{"formula": "orthorhombic lanthanum titanium arsenide (LaTiAs2)", "sg": "Pnma, no. 62", "xc": "r2SCAN+rVV10", "density [g/cm³]": 6.09, "energy above competing phases [meV/atom]": 96, "cohesive energy [eV/atom]": 5.18, "states at Fermi level [per eV per atom]": 0.46}
{"formula": "orthorhombic zirconium nitride (Zr3N)", "sg": "Pnma, no. 62", "xc": "r²SCAN", "density [g/cm³]": 6.53, "energy above competing phases [meV/atom]": 29, "cohesive energy [eV/atom]": 6.48, "states at Fermi level [per eV per atom]": 0.71}
{"formula": "orthorhombic niobium oxide (NbO2)", "sg": "Pnma, no. 62", "xc": "r²SCAN", "density [g/cm³]": 5.46, "cohesive energy [eV/atom]": 6.67, "states at Fermi level [per eV per atom]": 0.092, "measured": "NbO2 (I41/a): density 5.9 g/cm³ (X-ray); NbO2 (tetragonal, I41/a): cohesive energy 6.9272 eV per atom (0 K)"}
{"formula": "orthorhombic calcium cobalt aluminum silicide (Ca3Co5Al2Si5)", "sg": "Pmm2, no. 25", "xc": "r²SCAN", "density [g/cm³]": 4.34, "energy above competing phases [meV/atom]": 104, "cohesive energy [eV/atom]": 4.48, "states at Fermi level [per eV per atom]": 0.47}
{"formula": "triclinic calcium tungsten indium arsenide (Ca3WInAs5)", "sg": "P1, no. 1", "xc": "r²SCAN", "density [g/cm³]": 4.88, "energy above competing phases [meV/atom]": 258, "cohesive energy [eV/atom]": 3.72}
{"formula": "tetragonal Co5Rh4Be3 intermetallic", "sg": "P4/mmm, no. 123", "xc": "r²SCAN", "density [g/cm³]": 9.17, "energy above competing phases [meV/atom]": 6, "cohesive energy [eV/atom]": 5.05, "states at Fermi level [per eV per atom]": 0.63}
{"formula": "NaFeAl4O8", "sg": "P2/m", "xc": "r2SCAN+U", "density [g/cm³]": 3.83, "energy above competing phases [meV/atom]": 42}
{"formula": "LiSi3N4", "sg": "Pbcn", "xc": "r²SCAN", "density [g/cm³]": 2.92, "energy above competing phases [meV/atom]": 52, "cohesive energy [eV/atom]": 5.56}
{"formula": "orthorhombic YZn2 intermetallic", "sg": "Imma, no. 74", "xc": "r²SCAN", "density [g/cm³]": 6.17, "energy above competing phases [meV/atom]": -50, "cohesive energy [eV/atom]": 2.81, "states at Fermi level [per eV per atom]": 0.52}
{"formula": "cubic titanium manganese carbide (Ti12Mn12C5)", "sg": "F-43m, no. 216", "case": "nonmagnetic calculation", "xc": "r²SCAN", "density [g/cm³]": 6.17, "cohesive energy [eV/atom]": 4.81, "states at Fermi level [per eV per atom]": 0.948}
{"formula": "orthorhombic gallium nitride (GaN)", "sg": "Pbam, no. 55", "xc": "r²SCAN", "density [g/cm³]": 5.99, "cohesive energy [eV/atom]": 4.43, "measured": "GaN (P63mc): cohesive energy 4.56 eV per atom; GaN (wurtzite, P63mc): density 6.15 g/cm³ (300 K)"}
{"formula": "monoclinic tantalum molybdenum oxide (Ta2MoO7)", "sg": "C2/c, no. 15", "xc": "r2SCAN+U", "density [g/cm³]": 7.97, "energy above competing phases [meV/atom]": 16}
{"formula": "orthorhombic barium nickel aluminum nitride (Ba2NiAlN3)", "sg": "Pmc2_1, no. 26", "xc": "r²SCAN", "density [g/cm³]": 5.35, "energy above competing phases [meV/atom]": 105, "cohesive energy [eV/atom]": 4.63}
{"formula": "orthorhombic manganese gallium silicide (MnGaSi)", "sg": "Imma, no. 74", "xc": "r²SCAN", "density [g/cm³]": 5.61, "energy above competing phases [meV/atom]": 158, "cohesive energy [eV/atom]": 3.65, "states at Fermi level [per eV per atom]": 0.14}
{"formula": "GdY3RuCl5", "sg": "P1", "xc": "r2SCAN+U", "density [g/cm³]": 4.29, "energy above competing phases [meV/atom]": 40}
{"formula": "La2WO5(O2)", "sg": "I4/mcm", "xc": "r2SCAN+rVV10", "density [g/cm³]": 5.98, "energy above competing phases [meV/atom]": 328, "cohesive energy [eV/atom]": 6.35}